DFT results

ordered In0.375Ga0.5Al0.125Sb (Cm), neutral antisite Al on the Sb sublattice (site 7 of 8), 48-atom supercell / BEEF-vdW / calculated HOMO-LUMO energy gap ΔE_HL: 0.000 eV
MgHg3Te4 (P-43m), Ga substituting for Hg, 1 in 12 / DFT (LDA) / calculated HOMO-LUMO energy gap ΔE_HL: 0.000 eV
ZrPt3S3Se5 (Pm), Cl substituting for S (next to 2 Pt and 1 Zr), on 1 of 6 sublattice sites / HSE06+D3(BJ) / calculated HOMO-LUMO energy gap ΔE_HL: 0.000 eV / calculated widest DOS gap near the Fermi level E_F: 0.226 eV
ordered Y2Ru3Si0.5Ge4.5 (P1), middle dopant pair / DFT (PBEsol) / calculated HOMO-LUMO energy gap ΔE_HL: 0.000 eV
chalcopyrite AgAlS2, Sn substituting for S, 5% Sn doping / HISS / calculated HOMO-LUMO energy gap ΔE_HL: 1.318 eV
UPd2S4 (C2/c) / hybrid DFT (HSE06) / calculated HOMO-LUMO energy gap ΔE_HL: 1.538 eV / largest on-site spin moment: 1.887 Bohr magnetons
In6NP4As (P3m1) / vdW-DF3-opt1 / calculated HOMO-LUMO energy gap ΔE_HL: 0.000 eV
Ga7As4Sb3 (Cm), neutral Sb vacancy (site 3 of 3), 28-atom supercell / DFT (r2SCAN) / calculated HOMO-LUMO energy gap ΔE_HL: 0.000 eV